Computed values

We ran r2SCAN+rVV10 on 1H-WSe$_2$ monolayer, free-standing, with two side-by-side Se vacancies in the upper Se plane and one Al atom (remark: this method missed its lab check) and found that its E$_b$ at the lowest-energy site, relative to the free atom (positive = bound) is 2.91 eV, its saddle-point energy for permeation relative to the free atom is -0.11 eV, its energy at the most stable site relative to bulk Al is 0.82 eV, its transition-state energy for passing through the sheet, relative to bulk Al is 3.62 eV, its most favorable site energy, adatom on the perfect sheet as reference is -1.96 eV and its relative energy of the pass-through transition state (zero: adatom on pristine sheet) is 0.84 eV.
When a two-atom system of uncharged N and Zn in free space (lowest electronic state found, head-on collision, vs. center-of-mass energy) is calculated with scalar-relativistic CCSD(T) (remark: not checked against measurements), the closest-approach distance at 10 eV is 1.221 angstrom, the closest-approach distance at 30 eV is 1.001 angstrom, the closest-approach distance at 100 eV is 0.750 angstrom, the closest-approach distance at 300 eV is 0.552 angstrom, the closest-approach distance at 1000 eV is 0.3757 angstrom and the closest-approach distance at 3000 eV is 0.232 angstrom.
We ran r2SCAN on an O atom (neighbours Zn at 1.87 Å (which has 4 O), Zn at 1.87 Å (3 O), In at 2.05 Å (5 O); 2.54 Å from the defect) at an O vacancy (charge +2; the missing O was bonded to 1 In, 1 Ga and 1 Zn; nearest metals In at 2.1 Å, Zn at 2.2 Å, Ga at 2.4 Å, Zn at 2.9 Å and Zn at 3.0 Å) in amorphous InGaZnO$_4$ (a-InGaZnO$_4$) (remark: not checked against measurements; a learned potential made the glass; without the cell's charged background, about 0.2 eV higher per unit of positive charge; with the core hole its sign may differ) and found that its O 1s BE shift (initial state only) vs. mean O BE of the defect-free film is -0.25 eV and its initial-state ΔBE(O 1s) vs. the same atom without the defect is 0.49 eV.
When an O atom (bonded to 2 In and 2 Zn at 1.99 to 2.23 Å) (the lower in coupling of 2 such) in a-In–Ga–Zn–O with cation ratio In:Ga:Zn = 5:1:3 (defect-free quenched configuration #4) is calculated with r2SCAN with semicore states (remark: such values missed their lab check; a learned potential made the glass; the sign means little, as η is near 1), the oxygen-17 quadrupolar coupling C_Q is -2.63 MHz.
We ran DD-r2SCAN on a Ti$_{\mathrm{Hf}}$-H$_{\mathrm{i}}$ pair in ordered Hf$_{0.5}$Zr$_{0.5}$O$_2$ [Pc, #7] (atomically ordered alloy, global-minimum geometry for each charge state q) (remark: not checked against measurements) and found that its V$_{rel}$ (q = +1, E$_F$ = VBM) is -3.6 Å³, its trace of the relaxation volume tensor for q = +1, E$_F$ at the CBM is -1.5 Å³, its ∂E^f/∂ε$_{biax}$, (001) plane, tensile ε > 0, q = +1, E$_F$ = VBM is 76 meV/% and its formation energy strain slope, uniaxial tension ∥ [100], q = +1, E$_F$ − E$_{VBM}$ = 0 is -3 meV/%.
When the junction with 4 atomic layers of NaCl-type TaN(001) sandwiched between bcc Mo(110) electrodes (layers given from bottom to top, coincidence supercell of 7:5:7 surface cells, strain ≤ 0.9%, close-packed directions rotated by 9° then 9° from one crystal to the next) is calculated with r2SCAN (remark: an idealized interface), the interlayer distance from the underlying Mo to the TaN is 2.51 angstrom, the nearest-neighbor Mo-N distance (shortest) across the lower TaN/Mo interface is 2.28 angstrom and the nearest-neighbor Mo-Ta distance (shortest) across the lower TaN/Mo interface is 2.53 angstrom.
We ran rev-vdW-DF2 on CH adsorbed on Co/Si-terminated CoSi2(110) and found that its d$_{min}$(C–Si), adsorbate C to surface Si is 1.87 angstrom, its d$_{min}$(C–Co), adsorbate C to surface Co is 2.07 angstrom and its intramolecular C–H bond length of the adsorbed species is 1.10 angstrom.
When PdY [Cmcm, #63] (monocrystalline with (100) top facet, current flow along [001], zero surface specularity) is calculated with r2SCAN + a Boltzmann size-effect model (remark: not checked against measurements; its bulk resistivity comes from a calculation that missed its lab check), the thin-film resistivity at 295 K and 5 nm thickness is 14.9 uOhm cm, the thin-film resistivity at 295 K and 10 nm thickness is 12.9 uOhm cm and the thin-film resistivity at 295 K and 20 nm thickness is 11.8 uOhm cm.
When antiperovskite AlLa$_3$C (r²SCAN geometry) is calculated with PBEsol, the ρ₀λ figure of merit in the constant-mean-free-path approximation is 22.7 ×10⁻¹⁶ Ω m².
We ran binary-encounter-Bethe (BEB) theory on Hartree-Fock orbitals with an ωB97M-V threshold on gaseous RuO2F (name: fluorodioxoruthenium) (remark: not checked against measurements; its ionization threshold is unsure; Hartree-Fock's electronic state may differ from DFT's) and found that its peak electron-impact total ionization cross section (TICS) is 7.18 Å² and its electron energy at the peak of the ionisation cross section is 108 eV.
When fcc Ir(100) with a single S adatom per supercell (A = 118 Å² per surface cell) is calculated with r2SCAN (remark: not checked against measurements), the k∥-conserving fraction of electron reflection is 0.79 and the interband reflection probability of electrons is 0.24.
When the ISF lying in the (111) plane of Ge [Fd$\bar{3}$m, #227] (free-electron density of 10×10²⁰ /cm³) is calculated with r2SCAN, the expansion normal to the fault plane is 0.041 angstrom.
We ran r2SCAN-D4//PBE0-D3(BJ) on the gas-phase reaction SbH2(iBu) → SbH + isobutane (remark: not checked against measurements) and found that its 298 K reaction enthalpy is 58.7 kJ/mol.
When a two-atom system of uncharged Pd and Os in free space (unrestricted formalism, lowest electronic state obtained) is calculated with scalar-relativistic r2SCAN, the net number of unpaired spins at a separation of 1.8 Å is 4, the net number of unpaired spins at a separation of 2 Å is 4 and the net number of unpaired spins at a separation of 2.2 Å is 4.
When wurtzite GaN (stress-free) is calculated with HSE06 (remark: this method missed its lab check), the theoretical bandgap is 3.2 eV.
When the elementary step SiCl$_3$CH$_3$* + * → CH$_3$* + SiCl$_3$* on Si-terminated NiSi$_2$(111) is calculated with r2SCAN+rVV10//rev-vdW-DF2 (remark: not checked against measurements), the ΔE of reaction with adsorbates at infinite separation is -0.94 eV.